Calculated properties

Formula; Symmetry; Theory; Theoretical G0W0+SOC direct band gap [eV]; Smallest vertical gap minus band gap by single-shot GW including spin-orbit effects [eV]
ClCs2H2O6P2Sc; P-3m1; G₀W₀@r2SCAN (with r2SCAN's spin-orbit coupling added); 8.34; 0.00
C2Zn; P4_2/mnm; G₀W₀@r2SCAN (with r2SCAN's spin-orbit coupling added); 4.81; 0.23
Be2Si2C3; P42/nmc; G₀W₀@r2SCAN; 2.08; 0.15
Cl2Ti; P6_3/mmc; G₀W₀@r2SCAN; 1.46; 0.14
Pb3Hf2S7; Cmc21; G₀W₀@r2SCAN (with r2SCAN's spin-orbit coupling added); 2.29; 0.06
AsB4P3; I-42m; G₀W₀@r2SCAN (with r2SCAN's spin-orbit coupling added); 2.22; 0.16
cubic In2S4Zn; -; G₀W₀@r2SCAN (with r2SCAN's spin-orbit coupling added); 2.71; 0.12
AlCl3; R-3c; G₀W₀@r2SCAN; 6.16; 0.00